Simulation summary

HSE06 at r2SCAN's lattice run on GaN, boron–nitrogen complex (B_{Ga}–N_{i}), charge +2, Cs symmetry, local vibrational mode: the 3rd highest of 11 finished: harmonic vibrational wavenumber = 994 1/cm
DFT-HSE06 run on rutile SnO2, palladium substitutional on tin, charge -1, spin 1/2, about C2h symmetry, nucleus: Sn with 6 O at 1.99 to 2.08 Å, 3.72 Å from the atom with the most spin, mean of 2 alike (remark: rough, as it's sensitive to the k-mesh; the isotropic part lacks core polarization) finished: A(¹¹⁹Sn) principal value (smallest in magnitude) = -49.8 MHz, intermediate-magnitude principal value of the ¹¹⁹Sn hyperfine tensor = -51.0 MHz, largest-magnitude principal value of the ¹¹⁹Sn hyperfine tensor = -66.6 MHz